First-principles data

Cl-covered m-HfO₂(1̄11) (terminal: 2.3 nm⁻², bridging: 6.9 nm⁻²), reaction Ru(dmbd)(CO)3 → Ru(dmbd)(CO)2* + CO (Ru(dmbd)(CO)3 = tricarbonyl(2,3-dimethylbutadiene)ruthenium), 1.31 nm² supercell | r2SCAN+rVV10 (remark: includes the strain of a crowded layer) | Bader charge of the reacting Cl atom at the transition state: -0.68 e | Bader charge of the reacting Ru atom at the transition state: 0.83 e | Bader charge of the reacting C atom at the transition state: 1.11 e